Simulation summary

intermetallic Li3YIn4 (R-3m, #166) was studied in linear response in r²SCAN, where its electron-phonon mass enhancement parameter λ equals 1.20.
intermetallic La2PdCu3 (Imm2, #44) (spin-orbit: if heavy) was studied in linear response in r²SCAN, where its electron-phonon mass enhancement parameter λ equals 0.61.
NiAl3 (Pnma) was studied in linear response in r²SCAN, where its electron-phonon mass enhancement parameter λ equals 0.32.
Li10BaMg2 (Fmmm) was studied in linear response in PBEsol, where its electron-phonon mass enhancement parameter λ equals 0.42.
Within linear response in PBEsol, Sr10Sb4O3 (I4/mmm, #139) is found to have an electron-phonon mass enhancement parameter λ of 0.37.
Within linear response in r²SCAN, the holmium nickel silicide Ho2NiSi (P21/m, #11) is found to have an electron-phonon mass enhancement parameter λ of 0.22.
Within linear response in PBEsol, As3Se2 (R-3m, #166) is found to have an electron-phonon mass enhancement parameter λ of 0.60.
the scandium nickel arsenide Sc3Ni4As4 (Immm, #71) was studied in linear response in r²SCAN, where its electron-phonon mass enhancement parameter λ equals 0.25.